Q: What does DFT-r2SCAN give for the Ba<sub>3</sub>BiO<sub>6</sub> (1 0 -1) surface (P2<sub>1</sub>/c, #14) (outermost layer O, subsurface O and O)?
A: The surface formation energy is 0.28 J m⁻².

Task: estimate the r2SCAN with HSE06 band edges result for the Va<sub>Ru</sub> defect in BiRuSe (P2<sub>1</sub>/c, #14) (optimal growth conditions for forming the defect) (remark: further charges may be stable).
Answer: ΔH<sub>f</sub> (E<sub>F</sub> = E<sub>VBM</sub> + E<sub>g</sub>/2) 1.68 eV

Task: estimate the r2SCAN with HSE06 band edges result for the Va<sub>Zn</sub> defect in CdZn<sub>4</sub>S<sub>5</sub> (P3m1, #156) (Wyckoff position 1b at (1/3, 2/3, 0.1), growth conditions that minimize the defect formation energy) (remark: further charges may be stable).
Answer: E<sub>f</sub>(q = +2, E<sub>F</sub> = E<sub>VBM</sub>) 2.01 eV, E<sub>f</sub>(q = +1, E<sub>F</sub> = E<sub>VBM</sub>) 2.75 eV, E<sub>f</sub>(q = 0, E<sub>F</sub> = E<sub>VBM</sub>) 2.55 eV, E<sub>f</sub>(q = -1, E<sub>F</sub> = E<sub>VBM</sub>) 2.65 eV and E<sub>f</sub>(q = -2, E<sub>F</sub> = E<sub>VBM</sub>) 3.62 eV

Task: estimate the r2SCAN with HSE06 band edges result for I on Se's site in Ag2PSe3 (P212121) (site 4a at 0.21 0.88 0.74).
Answer: emission bandwidth at 300 K for hole capture by a center of charge -1 0.27 eV

Q: What does DFT-r2SCAN give for the rhombohedral Y<sub>2</sub>Co<sub>17</sub> (11-20) surface (outermost layer a half layer of Co, subsurface Co)?
A: The vacuum work function is 4.79 eV.

Task: estimate the DFT-HSE06 result for a configurationally random alloy of AgGaS<sub>1.792</sub>Se<sub>0.208</sub> (I-42d, #122).
Answer: calculated band gap with SOC 2.12 eV and calculated bowing parameter b of the energy gap 0.30 eV

Task: estimate the DFT-r2SCAN result for the GaAlF<sub>6</sub> (11-20) surface (R-3, #148) (outermost layer a half layer of F, subsurface a half layer of F and F, from the bulk band edges).
Answer: electron affinity 5.11 eV

Task: estimate the r2SCAN+U+rVV10 result for MnFe<sub>2</sub>I<sub>6</sub>Br<sub>2</sub> (P-3, #147).
Answer: exfoliation energy per unit area 11.1 meV Å⁻², exfoliation energy E<sub>exf</sub> 45 meV atom⁻¹ and ionisation energy of the monolayer 7.05 eV

Q: What does r2SCAN with HSE06 band edges give for the Va<sub>O</sub> defect in Ti<sub>3</sub>SnO<sub>7</sub> (P2<sub>1</sub>/m, #11) (at (0.34, 0.25, 0.45) on a 2e lattice site) (remark: further charges may be stable; By its imaginary polar vibration the perfect crystal would distort at 0 K, and these numbers are for the undistorted form)?
A: The (2+/0) thermodynamic transition level above the valence band edge is 1.97 eV and the (2+/0) thermodynamic transition level below the conduction band edge is 0.56 eV.

Task: estimate the r2SCAN+rVV10 with HSE06 band edges result for the Va<sub>B</sub> defect in BaB<sub>2</sub>Se<sub>4</sub> (Cccm, #66).
Answer: zero-phonon line for electron capture in charge state 0 1.47 eV, Franck–Condon shift for electron capture at charge 0 0.80 eV, average phonon energy for electron capture in charge state 0 22 meV, lower bound on the electron–phonon coupling strength (Huang–Rhys S) for electron capture at defect charge 0 36.0, configuration-coordinate crossing-point barrier for electron capture by the 0 charge state 0.14 eV and peak emission energy E<sub>em</sub> for electron capture at charge 0 (if radiative) 0.67 eV

Q: What does PBE0 give for N on O's site next to interstitial H in hexagonal La2O3 (P-3m1) (remark: N_O–H_i(+5) may not be converged; N_O(+4) may not be converged)?
A: The E<sub>bind</sub> ((N<sub>O</sub>–H<sub>i</sub>)<sup>5+</sup> formed from N<sub>O</sub><sup>4+</sup> + H<sub>i</sub><sup>+</sup>, energy released on pairing) is -0.30 eV.

Q: What does PBE0 give for the Ca<sub>Hf</sub>-H<sub>i</sub> complex in baddeleyite-type hafnium oxide (remark: the host may rearrange around Ca_Hf–H_i(+2); the host may rearrange around Ca_Hf–H_i(+1))?
A: The (2+/+) thermodynamic transition level above the valence band edge is 0.62 eV.

Task: estimate the DFT-HSE06 result for the V<sub>2</sub>Fe<sub>3</sub>Ge<sub>2</sub> (10-11) surface (R3m, #160) (outermost layer a half layer of Ge, subsurface Fe, V, Fe, Ge and Fe, from the bulk band edges).
Answer: IP 4.96 eV

Q: What does DFT-r2SCAN give for the Nb<sub>2</sub>Se<sub>3</sub> (1 0 -1) surface (P2<sub>1</sub>/m, #11) (outermost layer Se, subsurface Se and Se)?
A: The surface formation energy is 0.15 J m⁻².

Q: What does DFT-r2SCAN give for the (110) surface of Sr3Tl5 (Cmcm) (ending in half a plane of Tl over Tl)?
A: The directionally averaged tensile surface stress is 0.4 N/m.

Q: What does r2SCAN+U give for the low-temperature 4H-strontium manganite (1 1 0) surface (outermost layer Sr, subsurface O)?
A: The surface formation energy is 1.04 J m⁻².

Q: What does r2SCAN with HSE06 band edges give for the Ga<sub>i</sub> defect in wurtzite gallium nitride (P6<sub>3</sub>mc, #186) (remark: further charges may be stable)?
A: The unpaired-spin count for q = +3 is 0.00, the unpaired-spin count for q = +2 is 1 and the unpaired-spin count for q = +1 is 0.00.

Q: What does DFT-r2SCAN give for the F<sub>O</sub>-Va<sub>O</sub> complex in wurtzite zinc oxide?
A: The (3+/+) thermodynamic transition level above the valence band edge is 0.25 eV.

Task: estimate the r2SCAN+rVV10 result for a random alloy of Pb0.867Ag0.133Te (Fm-3m).
Answer: mean first-shell distance R for Pb–Te pairs 3.22 Å and mean first-shell distance R for Ag–Te pairs 3.08 Å

Task: estimate the r2SCAN with HSE06 band edges result for the Va<sub>Se</sub> defect in Ag<sub>3</sub>PSe<sub>4</sub> (Pmn2<sub>1</sub>, #31) (under growth conditions most conducive to the defect, on the 2a site at (0, 0.06, 0.57)) (remark: further charges may be stable).
Answer: E<sub>f</sub>(q = 0, E<sub>F</sub> = E<sub>VBM</sub>) 1.15 eV

Q: What does r2SCAN+rVV10 give for the Ta<sub>3</sub>Te<sub>2</sub> (0 0 1) surface (I4/mmm, #139) (outermost layer Te, subsurface Ta)?
A: The vacuum work function is 3.77 eV.

Q: What does DFT-HSE06 give for the (010) surface of PrSiP3 (Pna21) (ending in P over Si2P, from the bulk band edges) (remark: 4f levels left out)?
A: The electron affinity is 4.87 eV.

Q: What does DFT-r2SCAN give for a configurationally random alloy of Fe<sub>0.5</sub>Rh<sub>1.5</sub>MnAl (Fm-3m, #225)?
A: The mixing energy per atom (ΔE<sub>mix</sub>) is 26.7 meV atom⁻¹, the regular-solution interaction parameter is 0.284 eV per shared site, the net spin magnetic moment per atom is 0.00 μB per atom, the mass per unit volume is 8.20 g cm⁻³ and the relative excess volume V^E/V<sub>Vegard</sub> is -0.9 %.

Q: What does r2SCAN with HSE06 band edges give for the H<sub>i</sub> defect in LiVO<sub>2</sub>(TeO<sub>3</sub>) (P2<sub>1</sub>2<sub>1</sub>2<sub>1</sub>, #19) (optimal growth conditions for forming the defect)?
A: The E<sub>f</sub>(q = +1, E<sub>F</sub> = E<sub>VBM</sub>) is -1.69 eV, the E<sub>f</sub>(q = 0, E<sub>F</sub> = E<sub>VBM</sub>) is 0.33 eV and the E<sub>f</sub>(q = -1, E<sub>F</sub> = E<sub>VBM</sub>) is 5.17 eV.